| formula | symmetry | functional | result |
|---|---|---|---|
| Al$_{2}$Fe$_{3}$La$_{5}$ | I2$_{1}$3, #199 | r²SCAN | mean Bader basin volume (La) 26.2 Å³; mean Bader basin volume (Fe) 25.7 Å³; mean Bader basin volume (Al) 20.1 Å³ |
| Y2Ir2Ga | C2/c | r²SCAN | mean Bader basin volume (Y) 15.4 Å³; mean Bader basin volume (Ir) 26.4 Å³; mean Bader basin volume (Ga) 17.8 Å³ |
| V$_{2}$NpLi$_{3}$Se$_{6}$ | P$\bar{1}$, #2 | r²SCAN | mean Bader basin volume (Li) 3.9 Å³; mean Bader basin volume (Np) 19.7 Å³; mean Bader basin volume (V) 11.4 Å³; mean Bader basin volume (Se) 31.6 Å³ |
| Ag$_{3}$Sb$_{4}$F$_{24}$ | I$\bar{4}$3d, #220 | r²SCAN | mean Bader basin volume (Ag) 17.7 Å³; mean Bader basin volume (Sb) 8.2 Å³; mean Bader basin volume (F) 15.7 Å³ |